DFT results

Calculations on Pb5S4Te [Immm] with vdW-DF3-opt1 yield a calculated lowest direct band-gap energy E_dir of 0.177 eV.
With DFT-LDA, we obtain for the point defect Zn(Al) in a sheet of AlCl₃ (aluminium trichloride) (1 in 8) a vacuum work function of 7.90 eV.
Calculations on vanadium substituting for niobium (site 1 of 2) in C7 Hf4 Nb2 Ti1 [Imm2, orthorhombic] (1 in 4) with DFT (r2SCAN) yield a near-Fermi-level density of states (DOS, window half-width ≈ 0.4 eV) of 0.252 states/eV per atom.
Calculations on the (100) surface of Sc2Cu2Zn3 [C2/m] (12.5 Å film) with DFT-LDA (remark: doubtful: it includes the strain energy of another functional's geometry) yield a γ_surf of 1.87 J/m^2.
Calculations on Cd2 Pb4 S3 Se3 [C2/m, monoclinic] with hybrid DFT (HSE06) yield a calculated band-gap energy of 0.96 eV.
Calculations on the point defect Cl(O) (site 1 of 3) in high-pressure delta-divanadium pentoxide (5% Cl) with hybrid DFT (HSE06) yield a calculated energy separation between the highest filled and lowest empty states of 1.293 eV, a net spin magnetic moment per cell of 1 μB and a largest single-site spin moment (m_max) of 0.697 μB.
Calculations on Mo1 S1 Se3 W1 [P2/m, monoclinic] with rVV10 yield a bulk modulus B_0 of 52 GPa.
Calculations on the point defect Al(In) (next to 1 N) in As2 In4 N1 P1 [Pmm2, orthorhombic] (1 in 16) with DFT (r2SCAN) yield a substitution energy E_sub of -1.03 eV.